Relaxed structures from a DFT study of these cases:
- C on O's site with added H near the interface of amorphous Al2O3 on amorphous InGaZn4O7
- C on O's site near the interface of amorphous Al2O3 on amorphous InGaZn4O7

They can include metastable forms and reference structures, such as a clean host or a free molecule. Learned potentials proposed many of the starting structures, and made any amorphous part.

A periodic cell (Al52CGa11HIn11O154Zn44, charge +1), relaxed in r2SCAN:
274
Lattice="11 0 0 0 11 0 0 0 25.5228" pbc="T T T"
O 2.206 0.357 0.013
Al 3.647 1.385 0.061
Zn 3.609 4.44 0.062
Zn 0.566 1.342 0.216
O 5.561 3.942 0.179
O 8.571 7.764 0.183
Al 10.696 4.601 0.368
Zn 2.258 7.001 0.405
Zn 10.527 7.923 0.423
Zn 5.104 8.653 0.403
Ga 6.671 0.521 0.531
O 7.03 9.752 0.609
In 7.563 5.82 0.669
O 3.228 8.866 0.816
Zn 8.636 2.324 1.437
O 6.022 7.205 1.444
O 3.001 5.62 1.456
O 3.974 1.894 1.723
O 10.427 1.556 1.841
O 6.9 1.377 2.142
O 7.76 3.996 2.068
O 0.882 7.614 2.071
In 7.75 8.452 2.139
O 10.851 4.482 2.157
In 5.71 3.195 2.29
Zn 4.477 6.519 2.396
Zn 1.357 5.708 2.582
O 8.72 6.606 2.579
Zn 2.359 8.899 2.651
Zn 10.699 10.895 2.815
Ga 3.049 0.947 3.042
O 9.531 9.353 2.989
O 1.662 10.682 3.04
Zn 0.331 2.781 3.168
O 4.866 4.866 3.331
Zn 10.469 7.65 3.482
In 8.93 4.814 3.647
O 3.787 7.892 3.632
O 6.947 9.556 3.689
Zn 6.327 0.592 3.84
O 2.152 2.421 3.803
O 4.411 10.957 3.782
O 5.466 2.479 4.4
O 1.926 5.452 4.448
Zn 5.238 8.953 4.445
Ga 8.648 9.98 4.649
O 10.176 3.353 4.704
In 3.408 3.841 4.657
O 10.271 0.14 4.812
Zn 5.721 5.742 4.846
O 0.925 8.348 4.792
O 9.933 6.303 5.061
Zn 2.603 7.269 5.076
Zn 1.034 10.301 5.182
O 7.544 4.995 5.276
O 7.655 0.41 5.374
Zn 4.314 0.569 5.64
O 6.338 7.373 5.581
In 0.346 4.819 5.751
Zn 9.403 1.585 5.886
Ga 8.103 6.819 5.944
O 8.891 8.62 5.893
O 2.461 0.257 6.118
O 4.63 4.641 6.093
In 6.433 3.219 6.185
O 4.963 9.741 6.215
In 10.772 7.929 6.541
O 1.81 3.593 6.628
O 3.241 7.674 6.842
Zn 1.519 1.659 6.925
Zn 6.599 10.755 6.891
O 5.397 1.425 7.043
O 8.179 2.46 7.148
Zn 5.339 8.105 7.234
Zn 2.904 9.603 7.312
O 0.829 9.478 7.361
O 10.704 1.514 7.523
O 0.511 6.156 7.462
O 8.639 6.749 7.772
Zn 4.639 5.084 7.973
O 6.195 3.975 8.22
Zn 2.293 6.806 8.237
O 6.691 9.527 8.374
Zn 0.022 10.832 8.434
Zn 4.21 1.127 8.54
Zn 9.66 2.828 8.532
Ga 1.936 3.805 8.489
O 5.549 6.713 8.543
O 2.535 2.076 8.784
Zn 6.945 2.288 8.805
Zn 7.24 5.514 8.906
Zn 10.158 5.69 8.937
O 3.82 10.241 8.936
O 3.047 5.12 9.082
In 8.249 8.398 9.111
O 0.367 3.967 9.416
O 8.764 4.38 9.432
O 9.499 10.04 9.502
O 5.657 1.238 9.924
O 2.235 7.681 9.911
O 8.561 1.897 10.041
Zn 5.648 10.13 10.024
O 1.148 10.928 10.07
O 10.293 7.111 10.306
O 7.439 6.998 10.44
Zn 5.435 7.227 10.388
Ga 8.523 0.205 10.699
In 2.812 9.536 10.681
In 2.1 1.642 10.857
Zn 10.841 9.845 11.011
Zn 3.318 5.032 11.122
Ga 0.959 7.164 11.093
Ga 8.368 3.55 11.159
O 6.526 3.743 11.198
O 7.233 10.069 11.214
O 3.597 3.111 11.312
O 4.723 8.798 11.28
Ga 5.311 2.339 11.362
Zn 0.281 4.306 11.36
Zn 8.838 6.853 11.741
O 3.137 0.182 11.944
O 9.509 4.909 11.916
O 4.764 6.078 11.858
O 0.672 2.554 12.13
O 1.588 5.676 12.056
O 0.926 8.719 12.064
O 9.724 10.969 12.12
O 8.594 2.388 12.729
Zn 5.94 4.899 12.718
Ga 10.23 1.563 12.854
Zn 4.758 7.766 13.025
Zn 7.592 9.562 13.017
O 5.292 1.616 13.057
O 8.923 8.113 13.304
Al 3.938 0.482 13.462
Zn 10.804 8.591 13.688
Zn 9.8 5.408 13.778
O 2.966 7.534 13.815
O 7.881 5.843 14.004
Al 1.993 6.064 13.99
Zn 4.343 3.058 14.084
Zn 1.546 2.63 14.152
O 2.745 4.398 14.195
O 0.214 6.658 14.233
O 6.292 8.249 14.215
C 6.964 4.672 14.345
O 0.091 1.279 14.395
Ga 8.13 3.124 14.409
O 4.205 9.954 14.375
O 3.075 1.554 14.508
O 7.208 10.612 14.612
O 9.964 3.728 14.66
O 1.173 9.598 14.784
Al 7.765 7.387 14.937
Al 2.817 8.899 14.922
Al 5.785 9.765 15.297
Al 0.362 0.002 15.519
Al 8.119 0.232 15.947
O 7.913 1.966 15.855
O 1.821 6.056 15.936
O 4.779 3.357 15.996
Al 5.956 5.022 15.984
O 4.373 5.826 15.971
O 9.25 7.746 15.99
O 9.702 10.426 15.959
Al 2.96 4.55 16.076
Al 0.17 6.804 16.088
O 1.435 3.324 16.192
Al 10.695 3.81 16.237
O 7.033 6.505 16.4
O 5.37 0.219 16.569
O 3.211 8.44 16.581
O 10.199 5.464 16.738
O 6.523 9.036 16.773
O 0.935 0.57 17
Al 4.883 1.876 17.003
Al 9.82 9.03 17.041
O 0.426 8.276 17.134
O 7.397 4.254 17.325
O 9.855 2.852 17.378
Al 3.58 6.579 17.407
Al 1.636 2.041 17.467
Al 8.631 5.616 17.606
Al 8.008 2.368 17.662
O 7.794 0.244 17.767
O 3.331 1.64 17.867
O 3.127 4.762 17.868
Al 6.503 7.594 17.878
Al 2.005 8.727 17.879
Al 6.126 10.38 18.029
O 6.147 2.388 18.203
H 6.93 4.391 18.185
O 5.101 6.616 18.421
O 2.505 7.249 18.649
O 7.825 6.73 18.739
O 9.48 9.496 18.719
O 2.305 10.144 18.845
O 1.133 2.983 18.881
O 9.254 4.695 19.149
O 5.977 8.926 19.11
Al 10.222 3.152 19.176
Al 8.997 0.214 19.342
Al 3.379 0.497 19.259
O 8.789 1.988 19.293
O 5.132 0.248 19.377
Al 2.523 4.202 19.416
Al 5.69 3.072 19.754
O 6.458 4.678 19.954
O 3.903 3.099 20.102
O 1.205 5.317 20.07
Al 5.24 5.969 20.068
O 0.801 8.49 20.124
Al 10.072 8.569 20.105
Al 8.293 5.709 20.227
O 10.72 0.305 20.285
Al 2.09 6.992 20.351
Al 1.255 10.214 20.428
O 9.496 7.029 20.549
O 3.626 5.615 20.642
Al 5.056 8.691 20.604
O 7.769 10.83 20.601
O 2.485 0.511 20.815
Al 6.127 0.396 20.948
O 10.624 3.078 20.98
O 3.331 8.377 21.008
O 5.879 2.119 21.21
O 5.893 7.192 21.189
Al 0.654 4.417 21.457
Al 10.784 1.473 21.711
O 9.575 9.246 21.683
O 5.304 10.021 21.704
Al 4.191 2.686 21.889
O 2.258 3.771 22.09
O 8.385 5.612 22.061
O 1.857 6.663 22.153
Al 9.084 7.362 22.241
Al 8.426 10.513 22.271
O 0.993 10.114 22.374
O 9.262 1.164 22.545
Al 3.334 5.38 22.53
Al 2.376 0.359 22.617
O 3.971 1.189 22.829
O 4.745 4.133 22.823
Al 2.996 8.112 22.781
O 6.855 0.366 23.008
O 1.093 1.651 22.985
O 10.822 4.861 22.977
O 7.659 8.007 23.006
Al 6.008 7.262 23.093
O 4.243 6.877 23.173
O 10.473 7.549 23.336
O 7.586 3.421 23.396
Al 8.989 4.619 23.357
Al 10.655 9.37 23.407
Al 5.082 10.594 23.43
O 3.281 9.876 23.525
Al 7.922 1.703 23.566
Al 0.854 6.39 23.69
Al 1.678 3.3 23.822
O 8.99 9.988 23.937
Al 6.071 4.255 24.001
O 2.312 5.133 24.109
O 5.783 8.898 24.125
O 6.568 5.92 24.206
O 1.962 7.896 24.254
Al 7.722 8.921 24.585
O 3.063 2.785 24.79
O 5.073 0.437 25.117
O 0.42 3.184 25.137
O 9.093 4.757 25.139
O 0.327 9.588 25.117
Al 2.151 9.604 25.05
O 8.026 1.513 25.291
O 0.362 6.161 25.447

A periodic cell (Al52CGa11HIn11O154Zn44, charge +1), relaxed in r2SCAN:
274
Lattice="11 0 0 0 11 0 0 0 25.5228" pbc="T T T"
O 2.214 0.348 0.031
Al 3.651 1.385 0.053
Zn 3.589 4.405 0.056
Zn 0.573 1.34 0.189
O 5.529 3.881 0.182
O 8.594 7.787 0.207
Al 10.71 4.592 0.362
Zn 2.304 6.967 0.353
Zn 10.553 7.923 0.426
Zn 5.118 8.665 0.403
Ga 6.678 0.53 0.525
O 7.04 9.761 0.607
In 7.592 5.848 0.68
O 3.236 8.854 0.805
Zn 8.642 2.337 1.431
O 3.011 5.612 1.451
O 6.033 7.224 1.46
O 3.965 1.905 1.716
O 10.439 1.567 1.833
O 6.901 1.381 2.141
O 7.766 4.005 2.064
O 0.88 7.615 2.094
In 7.759 8.47 2.144
O 10.864 4.477 2.154
In 5.718 3.201 2.278
Zn 4.483 6.524 2.388
Zn 1.365 5.716 2.568
O 8.714 6.613 2.596
Zn 2.372 8.89 2.617
Zn 10.675 10.902 2.776
Ga 3.052 0.954 3.023
O 9.54 9.356 3.009
O 1.66 10.68 3.025
Zn 0.338 2.781 3.17
O 4.872 4.873 3.324
Zn 10.478 7.653 3.496
In 8.939 4.812 3.643
O 3.792 7.9 3.629
O 6.96 9.585 3.692
O 2.155 2.407 3.824
O 4.397 10.973 3.799
Zn 6.321 0.618 3.851
O 5.492 2.499 4.386
O 1.937 5.456 4.444
Zn 5.258 8.95 4.426
In 3.425 3.839 4.643
O 10.186 3.36 4.712
Ga 8.656 9.998 4.66
O 10.285 0.159 4.807
Zn 5.743 5.731 4.835
O 0.938 8.382 4.831
Zn 1.075 10.339 5.045
O 9.943 6.324 5.056
Zn 2.613 7.276 5.073
O 7.562 4.985 5.281
O 7.669 0.434 5.383
O 6.361 7.371 5.553
Zn 4.272 0.518 5.666
In 0.361 4.826 5.743
Zn 9.409 1.584 5.906
Ga 8.126 6.821 5.92
O 8.899 8.646 5.919
O 4.635 4.645 6.087
O 2.414 0.192 6.16
In 6.435 3.212 6.19
O 5.002 9.732 6.199
O 1.807 3.564 6.626
In 10.787 7.955 6.56
O 3.244 7.666 6.847
Zn 1.513 1.643 6.933
Zn 6.6 10.78 6.892
O 5.363 1.431 7.019
O 8.186 2.457 7.181
Zn 5.32 8.099 7.197
O 0.526 6.149 7.446
Zn 2.851 9.57 7.362
O 10.708 1.479 7.559
O 0.846 9.338 7.615
O 8.656 6.744 7.751
Zn 4.636 5.1 7.962
O 6.195 3.991 8.218
Zn 2.274 6.824 8.256
O 6.707 9.594 8.403
Ga 1.932 3.796 8.48
O 5.557 6.732 8.512
Zn 0.058 10.825 8.49
Zn 4.223 1.144 8.551
Zn 9.684 2.824 8.561
O 2.547 2.085 8.834
Zn 6.981 2.332 8.83
Zn 7.245 5.534 8.887
Zn 10.172 5.69 8.913
O 3.833 10.251 8.926
In 8.258 8.412 9.03
O 3.044 5.106 9.075
O 0.356 3.97 9.393
O 8.762 4.395 9.432
O 9.479 10.051 9.539
O 5.679 1.301 9.926
O 2.313 7.638 9.963
Zn 5.636 10.167 10.04
O 8.595 1.921 10.107
O 1.182 10.942 10.161
O 10.339 7.106 10.279
Zn 5.437 7.283 10.345
O 7.448 7.039 10.39
Ga 8.498 0.206 10.719
In 2.829 9.55 10.678
In 2.163 1.66 10.918
Zn 10.828 9.836 11.015
Zn 3.281 5.051 11.1
Ga 0.985 7.162 11.109
Ga 8.385 3.591 11.169
O 6.552 3.786 11.229
Zn 0.279 4.291 11.342
O 4.723 8.809 11.293
O 7.143 10.2 11.298
Ga 5.357 2.372 11.383
O 3.654 3.145 11.427
Zn 8.871 6.853 11.662
O 3.452 0.264 11.811
O 4.708 6.14 11.776
O 9.523 4.923 11.919
O 0.63 2.521 12.074
O 1.559 5.648 12.069
O 0.943 8.733 12.053
O 9.695 10.942 12.15
Zn 5.832 4.998 12.687
Ga 10.217 1.536 12.829
O 8.624 2.484 12.829
Zn 4.665 7.752 13.025
Zn 7.514 9.493 13.023
O 5.535 1.73 13.185
O 8.857 8.05 13.227
Al 4.07 0.514 13.427
Zn 10.726 8.624 13.64
Zn 9.712 5.342 13.801
O 2.883 7.49 13.873
Zn 4.269 3.163 14.024
Al 1.889 6.017 14.022
O 7.834 5.681 14.065
Zn 1.509 2.698 14.237
Ga 7.366 2.756 14.199
O 2.786 4.454 14.223
O 0.133 6.719 14.176
O 6.251 8.209 14.17
O 3.062 1.61 14.26
C 6.755 4.626 14.327
O 4.17 9.963 14.332
O 0.002 1.367 14.431
O 7.168 10.561 14.645
O 10.663 3.921 14.686
O 1.113 9.669 14.699
H 10.197 3.074 14.807
Al 7.706 7.325 14.909
Al 2.738 8.931 14.888
Al 5.714 9.726 15.299
Al 0.326 0.049 15.511
O 7.96 1.938 15.798
O 1.461 5.755 15.95
O 9.203 7.886 15.856
Al 8.062 0.2 15.998
O 4.718 3.311 16.015
Al 10.975 6.932 16.007
O 9.689 10.499 15.977
Al 3.098 4.456 16.141
Al 6.013 4.996 16.105
O 4.364 5.812 16.072
O 1.698 3.242 16.269
Al 0.184 4.282 16.421
O 7 6.555 16.401
O 5.363 0.236 16.538
O 3.116 8.434 16.523
O 10.069 5.665 16.79
O 6.223 8.937 16.783
O 0.989 0.544 16.977
Al 9.774 9.083 17.023
Al 4.921 1.867 17.076
O 7.432 4.264 17.078
O 0.385 8.329 17.066
O 10.107 3.142 17.25
Al 1.677 1.995 17.521
Al 8.118 2.683 17.492
Al 3.637 6.524 17.547
Al 8.52 5.518 17.643
O 7.743 10.953 17.747
Al 1.963 8.719 17.836
O 3.366 1.596 17.923
O 3.133 4.777 17.941
Al 6.489 7.564 17.917
Al 6.064 10.302 18.009
O 6.235 2.391 18.19
O 5.115 6.596 18.53
O 2.485 7.265 18.645
O 9.52 9.447 18.727
O 7.808 6.702 18.764
O 2.272 10.107 18.844
O 8.936 1.905 18.94
O 1.201 2.962 18.932
Al 10.289 3.149 19.092
Al 8.969 0.161 19.232
O 9.164 4.593 19.164
O 6.035 8.898 19.17
Al 3.375 0.426 19.266
O 5.125 0.201 19.35
Al 2.575 4.2 19.511
Al 5.808 3.118 19.722
O 4.002 3.126 20.12
O 6.501 4.702 20.127
O 1.187 5.328 20.054
Al 10.056 8.498 20.107
Al 5.261 5.947 20.171
O 0.787 8.457 20.152
O 10.719 0.289 20.283
Al 8.239 5.645 20.251
Al 2.061 7.003 20.354
Al 1.225 10.193 20.432
O 9.496 6.953 20.567
Al 5.077 8.672 20.631
O 7.812 10.889 20.579
O 3.613 5.607 20.662
O 2.49 0.47 20.81
Al 6.147 0.373 20.877
O 10.584 3.071 20.933
O 3.346 8.367 21.012
O 5.971 2.098 21.165
O 5.893 7.194 21.262
Al 0.596 4.426 21.427
Al 10.786 1.474 21.674
O 9.541 9.206 21.667
O 5.336 10.029 21.695
Al 4.334 2.653 21.862
O 2.2 3.812 22.055
O 8.359 5.599 22.103
O 1.85 6.669 22.158
Al 8.455 10.532 22.246
Al 9.069 7.334 22.252
O 0.994 10.094 22.381
O 9.281 1.179 22.546
Al 3.309 5.362 22.533
Al 2.393 0.352 22.598
O 4.009 1.18 22.793
O 4.745 4.113 22.834
Al 2.998 8.103 22.779
O 6.884 0.349 23.031
O 1.105 1.644 22.951
O 10.8 4.855 22.973
Al 6.001 7.251 23.141
O 7.666 7.965 23.064
O 4.229 6.858 23.202
O 10.468 7.54 23.345
O 7.579 3.407 23.427
Al 8.981 4.606 23.375
Al 10.661 9.355 23.408
Al 5.108 10.602 23.416
O 3.29 9.882 23.521
Al 7.939 1.692 23.576
Al 0.842 6.382 23.681
Al 1.668 3.288 23.777
O 9.01 9.991 23.92
Al 6.064 4.239 24.027
O 2.302 5.12 24.112
O 5.781 8.903 24.127
O 6.54 5.906 24.268
O 1.957 7.902 24.25
Al 7.743 8.934 24.586
O 3.043 2.761 24.761
Al 2.157 9.603 25.041
O 5.08 0.446 25.112
O 0.414 3.176 25.112
O 0.333 9.59 25.125
O 9.1 4.757 25.154
O 8.056 1.502 25.301
O 0.376 6.158 25.452

A periodic cell (Al52CGa11HIn11O154Zn44, charge +1), relaxed in r2SCAN:
274
Lattice="11 0 0 0 11 0 0 0 25.5228" pbc="T T T"
O 2.201 0.351 0.033
Al 3.639 1.382 0.068
Zn 3.598 4.425 0.062
Zn 0.554 1.33 0.201
O 5.546 3.921 0.18
O 8.567 7.77 0.19
Al 10.694 4.592 0.372
Zn 2.261 6.994 0.393
Zn 10.524 7.925 0.419
Zn 5.098 8.661 0.407
Ga 6.661 0.521 0.526
O 7.011 9.75 0.61
In 7.562 5.826 0.675
O 3.22 8.864 0.809
Zn 8.629 2.321 1.433
O 2.997 5.617 1.45
O 6.019 7.211 1.448
O 3.965 1.898 1.726
O 10.422 1.554 1.836
O 6.893 1.375 2.137
O 7.757 3.994 2.064
O 0.879 7.613 2.072
In 7.746 8.455 2.14
O 10.85 4.477 2.161
In 5.708 3.195 2.283
Zn 4.472 6.519 2.389
Zn 1.356 5.707 2.575
O 8.71 6.604 2.581
Zn 2.358 8.899 2.637
Zn 10.688 10.894 2.801
Ga 3.042 0.946 3.037
O 9.53 9.35 2.99
O 1.655 10.679 3.04
Zn 0.33 2.771 3.164
O 4.863 4.867 3.321
Zn 10.469 7.649 3.479
In 8.934 4.806 3.637
O 3.786 7.898 3.62
O 6.951 9.571 3.684
Zn 6.319 0.603 3.841
O 2.148 2.414 3.81
O 4.402 10.96 3.783
O 5.472 2.488 4.387
O 1.935 5.448 4.439
Zn 5.243 8.955 4.425
In 3.418 3.832 4.649
Ga 8.648 9.987 4.647
O 10.176 3.346 4.702
O 10.274 0.142 4.807
Zn 5.729 5.734 4.831
O 0.923 8.353 4.798
O 9.938 6.305 5.046
Zn 2.602 7.27 5.058
Zn 1.04 10.304 5.14
O 7.551 4.986 5.268
O 7.662 0.429 5.363
Zn 4.294 0.546 5.645
O 6.35 7.37 5.55
In 0.356 4.809 5.731
Zn 9.406 1.586 5.888
Ga 8.113 6.815 5.914
O 8.89 8.63 5.898
O 2.441 0.228 6.128
O 4.637 4.639 6.084
In 6.44 3.213 6.18
O 5 9.746 6.195
In 10.774 7.922 6.542
O 1.808 3.575 6.623
O 3.247 7.689 6.817
Zn 1.515 1.644 6.932
Zn 6.604 10.787 6.883
O 5.38 1.439 7.018
O 8.18 2.453 7.159
Zn 5.325 8.113 7.196
Zn 2.866 9.595 7.335
O 0.542 6.137 7.431
O 0.818 9.436 7.43
O 10.702 1.498 7.535
O 8.674 6.743 7.736
Zn 4.662 5.095 7.957
O 6.22 3.995 8.21
Zn 2.31 6.8 8.209
O 6.708 9.59 8.386
Zn 4.218 1.14 8.531
Zn 9.669 2.813 8.546
Ga 1.947 3.802 8.48
O 5.571 6.733 8.498
Zn 0.015 10.822 8.464
O 2.538 2.073 8.782
Zn 6.963 2.315 8.825
Zn 7.274 5.526 8.882
Zn 10.204 5.66 8.902
O 3.828 10.258 8.915
In 8.265 8.42 9.015
O 3.067 5.113 9.059
O 0.399 3.959 9.445
O 8.794 4.387 9.434
O 9.5 10.027 9.548
O 5.655 1.272 9.915
O 2.355 7.66 9.891
Zn 5.685 10.179 10.04
O 8.576 1.91 10.059
O 1.144 10.941 10.094
O 10.412 7.092 10.223
Zn 5.462 7.261 10.333
O 7.475 7.029 10.368
Ga 8.533 0.217 10.732
In 2.823 9.569 10.656
In 2.103 1.666 10.855
Ga 1.046 7.169 11.044
Zn 3.359 5.047 11.086
Zn 10.851 9.825 11.056
Ga 8.388 3.574 11.17
O 6.543 3.757 11.184
O 4.74 8.828 11.238
O 3.61 3.133 11.31
O 7.199 10.175 11.303
Ga 5.322 2.358 11.366
Zn 0.28 4.339 11.386
Zn 8.934 6.898 11.606
O 4.792 6.117 11.814
O 3.167 0.217 11.936
O 9.511 4.959 11.932
O 1.067 8.724 12.024
O 9.774 0.015 12.12
O 1.626 5.697 12.077
O 0.704 2.591 12.159
O 8.628 2.436 12.746
Zn 5.963 4.934 12.684
Ga 10.252 1.598 12.869
Zn 4.788 7.838 12.937
O 9.129 8.209 13.015
O 5.315 1.648 13.069
Zn 7.704 9.538 13.051
Al 3.954 0.515 13.46
Zn 10.893 8.616 13.647
Zn 9.72 5.54 13.797
O 3.086 7.457 13.933
Al 1.984 6.047 13.961
Zn 1.573 2.623 14.135
Zn 4.404 3.087 14.119
O 7.828 5.912 14.091
O 2.767 4.408 14.228
O 6.277 8.273 14.185
C 6.928 4.685 14.335
O 0.241 6.683 14.273
O 0.103 1.307 14.419
Ga 8.168 3.174 14.434
O 4.202 9.971 14.369
O 3.115 1.592 14.523
O 7.243 10.592 14.637
O 9.984 3.832 14.666
O 1.217 9.618 14.757
Al 2.842 8.908 14.94
Al 7.53 7.355 15.132
H 4.305 6.424 15.236
Al 5.784 9.805 15.288
Al 0.37 0.001 15.519
O 7.989 1.96 15.854
Al 8.146 0.235 15.969
O 4.35 5.81 15.987
O 1.843 6.029 15.97
O 9.057 7.786 15.975
O 9.726 10.423 15.954
O 4.801 3.38 16.061
Al 2.879 4.49 16.105
Al 6.117 4.833 16.123
Al 0.22 6.779 16.115
O 1.437 3.31 16.211
Al 10.711 3.861 16.242
O 6.728 6.502 16.433
O 5.37 0.232 16.555
O 3.176 8.4 16.602
O 10.237 5.505 16.824
O 6.385 8.971 16.758
O 0.969 0.546 16.997
Al 9.74 9.007 17.017
Al 4.904 1.871 17.054
O 7.559 4.235 17.125
O 0.373 8.283 17.077
O 9.937 2.888 17.401
Al 1.625 2.026 17.493
Al 3.499 6.558 17.502
Al 8.032 2.548 17.617
O 7.772 0.095 17.75
Al 8.675 5.445 17.745
O 3.331 1.636 17.878
O 3.129 4.758 17.875
Al 6.439 7.54 17.916
Al 1.939 8.728 17.873
Al 6.108 10.329 18.006
O 6.19 2.419 18.197
O 5.011 6.608 18.496
O 7.8 6.657 18.709
O 2.388 7.239 18.659
O 9.482 9.462 18.714
O 2.278 10.122 18.849
O 1.168 2.96 18.924
O 5.978 8.898 19.128
O 8.784 1.952 19.212
Al 10.241 3.095 19.208
O 5.118 0.226 19.339
Al 8.952 0.181 19.291
Al 3.363 0.471 19.251
O 9.242 4.624 19.265
Al 2.541 4.199 19.463
Al 5.774 3.128 19.745
O 3.963 3.131 20.096
O 6.472 4.723 20.113
O 1.178 5.302 20.078
Al 5.214 5.962 20.137
O 0.759 8.476 20.147
Al 10.027 8.546 20.114
O 10.701 0.292 20.274
Al 8.203 5.668 20.274
Al 2.03 6.99 20.375
Al 1.221 10.205 20.431
O 9.409 7.021 20.553
Al 5.037 8.686 20.613
O 7.762 10.819 20.593
O 3.584 5.608 20.656
O 2.472 0.498 20.805
Al 6.117 0.386 20.9
O 10.619 3.031 21
O 3.308 8.366 21.008
O 5.918 2.11 21.178
O 5.868 7.205 21.224
Al 0.625 4.392 21.46
Al 10.782 1.428 21.725
O 9.555 9.236 21.694
O 5.287 10.034 21.687
Al 4.252 2.675 21.865
O 2.235 3.772 22.083
O 8.368 5.609 22.112
O 1.832 6.663 22.167
Al 9.056 7.347 22.259
Al 8.408 10.506 22.268
O 0.968 10.127 22.37
Al 3.307 5.364 22.541
Al 2.38 0.358 22.605
O 9.252 1.149 22.55
O 3.983 1.188 22.8
O 4.738 4.125 22.826
Al 2.981 8.104 22.784
O 6.847 0.353 23.019
O 1.095 1.637 22.996
O 10.807 4.848 22.983
O 7.64 8.002 23.027
Al 5.985 7.262 23.118
O 4.219 6.864 23.183
O 10.457 7.543 23.343
O 7.575 3.41 23.41
Al 8.985 4.601 23.377
Al 10.636 9.367 23.404
Al 5.079 10.603 23.418
O 3.265 9.882 23.517
Al 7.914 1.69 23.57
Al 0.833 6.381 23.694
Al 1.672 3.286 23.815
O 8.977 9.986 23.941
Al 6.062 4.25 24.01
O 2.296 5.121 24.115
O 5.757 8.902 24.123
O 6.539 5.919 24.233
O 1.946 7.899 24.256
Al 7.712 8.924 24.591
O 3.057 2.772 24.783
Al 2.14 9.606 25.048
O 5.062 0.44 25.112
O 0.414 3.177 25.136
O 0.316 9.595 25.114
O 9.087 4.747 25.155
O 8.027 1.502 25.293
O 0.353 6.157 25.453
